Simulation summary

| Compound | Space group | Functional | Result |
|---|---|---|---|
| C9H6Cu3O9 | P21/m | r2SCAN+rVV10 | avg. Bader vol. (Cu) 10.4 Å3; avg. Bader vol. (H) 4.6 Å3; avg. Bader vol. (C) 8.1 Å3; avg. Bader vol. (O) 14.5 Å3 |
| Cs2SeBr2Cl4 | I4/mmm | r2SCAN+rVV10 | abs(C_Q) for Cl 42.4 MHz; highest zero-field quadrupole resonance frequency of the Cl nuclei 21.2 MHz |